crystal & case & theory & remark & result \\
\hline
fluorinated (110) surface of rutile GeO$_2$, with initial terminal and bridging F coverages of 5.6 and 5.6 nm⁻², respectively, after substituting 2 F for each of 0.9 O per nm² & lateral cell area of 1.07 nm² & r2SCAN+rVV10 & a rebuilt layer, which a real surface needn't reach; sensitive to the slab's thickness & Q$_{Bader}$ (mean) of added F bound to 2 Ge -0.73 e; ⟨d(F–Ge)⟩ for added F bonded to 2 Ge 1.902 Å \\
Ge(100)-(2×1):H (one H on each dimer atom) with 0.8 H per nm² replaced by Br & lateral cell area of 1.28 nm² & r2SCAN+rVV10 & - & Q$_{Bader}$ (mean) of added Br bound to 1 Ge -0.49 e; ⟨d(Br–Ge)⟩ for added Br bonded to 1 Ge 2.348 Å \\
initially bare diamond(100), with symmetric dimers (2×1), after adsorbing 4.0 HCl per nm² & lateral cell area of 1.01 nm² & r2SCAN+rVV10 & r2SCAN+rVV10's magnetism here may be an artefact & Q$_{Bader}$ (mean) of added Cl bound to 1 C -0.26 e; ⟨d(Cl–C)⟩ for added Cl bonded to 1 C 1.788 Å \\
(110) face of hydroxylated rutile SnO$_2$ (terminal OH: 4.7 nm⁻², bridging OH: 4.7 nm⁻²) with 9.3 OH nm⁻² replaced by Br & lateral cell area of 1.29 nm² & r2SCAN+rVV10 & sensitive to the slab's thickness & Q$_{Bader}$ (mean) of added Br bound to 1 Sn -0.47 e; ⟨d(Br–Sn)⟩ for added Br bonded to 1 Sn 2.525 Å \\
Au(100) slab, initially bare, with I surface coverage of 11.9 atoms per square nanometre & lateral cell area of 1.34 nm² & r2SCAN+rVV10 & a lower structure may exist; a rebuilt layer, which a real surface needn't reach & Q$_{Bader}$ (mean) of added I bound to 2 Au -0.07 e; ⟨d(I–Au)⟩ for added I bonded to 2 Au 2.729 Å \\